Simulation summary

NiMgO2 (space group No. 141) (at 300 K) was studied in r2SCAN+U, where its κL equals 38 W/(m·K), its lattice thermal conductivity κ_pure of isotopically pure material equals 39 W/(m·K), its phonon thermal conductivity κph in grains of size 100 nm equals 13 W/(m·K), its thermal diffusivity of the lattice equals 11 mm²/s, its CV equals 3.47 MJ/(m³ K) and its mode-heat-capacity-weighted average anharmonic linewidth as a percentage of frequency equals 1.0.

TaGaSrO5 (space group No. 15) (at 600 K) was studied in DFT (r2SCAN), where its κL equals 2.3 W/(m·K), its lattice thermal conductivity κ_pure of isotopically pure material equals 2.3 W/(m·K), its phonon thermal conductivity κph in grains of size 100 nm equals 2.0 W/(m·K), its thermal diffusivity of the lattice equals 0.83 mm²/s, its CV equals 2.81 MJ/(m³ K) and its mode-heat-capacity-weighted average anharmonic linewidth as a percentage of frequency equals 5.6.

TiIn2MgO6 (space group No. 146) (at 600 K) was studied in DFT (r2SCAN), where its κL equals 4.0 W/(m·K), its lattice thermal conductivity κ_pure of isotopically pure material equals 4.0 W/(m·K), its phonon thermal conductivity κph in grains of size 100 nm equals 2.9 W/(m·K), its thermal diffusivity of the lattice equals 1.2 mm²/s, its CV equals 3.38 MJ/(m³ K) and its mode-heat-capacity-weighted average anharmonic linewidth as a percentage of frequency equals 4.8.

Ta7LuO19 (space group No. 188) (at 300 K) was studied in DFT (r2SCAN), where its κL equals 1.8 W/(m·K), its lattice thermal conductivity κ_pure of isotopically pure material equals 1.8 W/(m·K), its phonon thermal conductivity κph in grains of size 100 nm equals 1.6 W/(m·K), its thermal diffusivity of the lattice equals 0.70 mm²/s, its CV equals 2.53 MJ/(m³ K) and its mode-heat-capacity-weighted average anharmonic linewidth as a percentage of frequency equals 5.2.